Computed values

formula & system & functional & remark & result \\
\hline
Ir at the Σ19 (116)[11̄0] symmetric tilt grain boundary in bcc Mo & energetically preferred interstitial position, 0.61 nm² of boundary area per solute atom & r²SCAN & this method missed its lab check & energy change on moving the solute from a substitutional site in bulk Mo to the segregation site -1.58 eV \\
Cu-for-Sc substitution at the coincidence-type interphase boundary between (111)-oriented Al₃Sc and (0001)-oriented Ru & solute coverage 1 atom per 0.87 nm², 3:13 coincidence cell, 16.1° rotation, Ru strained 2.7% and 2.7% & r²SCAN & this method missed its lab check; an idealized interface, with no sites tried inside the Ru; the conductor would break within itself first & free-surface minus interface segregation energy per solute atom (Rice-Wang, negative = embrittling), with the solute on the Ru fracture surface 1.92 eV; change in ideal work of separation per area, solute remaining on the Ru surface 0.35 J m-2 \\
InAlP₂ in the P-4m2 structure with 3.12% substitution of In by Mg (3.4×10²⁰ cm⁻³) & ordered alloy, neutral dopants in a periodic supercell, undoped r2SCAN lattice parameters, without SOC & LAK on r2SCAN geometries & the same calculation in HSE06 missed its lab check & hole optical effective mass 0.663 m₀; unscreened plasma energy ħω_p 0.841 eV \\
β-Si₃N₄ & hafnium-magnesium pair (HfSi–MgSi), overall spin moment 1 μB when the defect charge is +1, 0 μB when it is 0, metastable arrangement when it is 0 & r²SCAN & one charge would lose its carrier to a band; depends on the cell's size; such energies were too low in their lab check & vertical photoluminescence energy for electron capture at charge +1 4.80 eV; optical ionization energy (vertical) for hole detrapping from charge +1 0.19 eV \\
SiH2Cl adsorbed on Si-terminated tetragonal MoSi2(112) precovered with 9.7 CO per nm² & 1.24 nm² cell & rev-vdW-DF2 & the surface itself rearranges; the layer rearranges into a lower form than its reference; an adsorbed state may be short-lived; the layer has a lower arrangement that the search missed; may include a further rebuilding of the surface & net charge of the adsorbed species by Bader analysis 0.06 e; ΔΦ_ads -0.28 eV; highest harmonic wavenumber of the adsorbate 2193 cm-1 \\
reaction TiF4(g) + 3/2 (CH3)3CNH2(g) → TiN(s) + CH3C(CH2)CH3(g) + 1/2 CH3C(CH3)NH(g) + 1/6 CH3CHCH2(g) + 4 HF(g) & - & rev-vdW-DF2 & this method missed its lab check, putting depositions too far uphill & reaction energy from total electronic energies 4.15 eV; Gibbs free energy of reaction at 200 °C and 1 bar partial pressure of each gas 1.78 eV; Gibbs free energy of reaction at 300 °C and 1 bar partial pressure of each gas 1.34 eV; Gibbs free energy of reaction at 400 °C and 1 bar partial pressure of each gas 0.90 eV \\
bare Ir(111) & reaction NH2* → NH* + H* (ligand's decomposition on a metal; following NH3 → NH2* + H), 1.02 nm² cell & rev-vdW-DF2//r2SCAN+rVV10 & not checked against measurements & reaction energy, E(products) − E(reactants) -0.02 eV \\
low-density a-InGaZnO₄ model with ρ = 4.75 g·cm⁻³ & O atom (of a hydroxyl; neighbours In at 2.20 Å (which has 4 O), In at 2.25 Å (5 O), In at 2.34 Å (6 O); H at 0.972 Å; 0.97 Å from the defect) at interstitial H (charge +1; as a hydroxyl; nearest metals In at 2.5 Å, In at 2.6 Å, In at 2.7 Å, Zn at 2.9 Å and Ga at 3.2 Å), 1 eV line broadening, absolute energy scale set by the measured peak of ZnO & r2SCAN with a full core hole & such values missed their lab check; a learned potential made the glass & O K-edge XANES onset energy at σ = 0.25 Mb 533.39 eV; O K-edge XAS centroid (528–548 eV) 539.02 eV; O K-edge XANES peak energy (peak 1 of 2) 535.3 eV; O K-edge XAS peak position (peak 2 of 2) 538.2 eV \\